DFT results

With rev-vdW-DF2, we obtain for solid La(thd)3(bipy) (hypothetical P-1 molecular crystal with 2 formula units in the primitive cell, packing taken from the Dy analog) (remark: this method missed its lab check on differences between like compounds) a zero-point energy change on sublimation of -6.0 kJ mol⁻¹.
With rev-vdW-DF2, we obtain for solid Ti(C9H19O4Si2)2(OSiMe3)2 (C9H19O4Si2 has SMILES C[Si](C)(C)OC(=O)C=C([O-])O[Si](C)(C)C) (hypothetical C2/c molecular crystal with 2 formula units in the primitive cell, packing taken from the Zr analog) (remark: this method missed its lab check on differences between like compounds) a zero-point energy change on sublimation of -4.7 kJ mol⁻¹.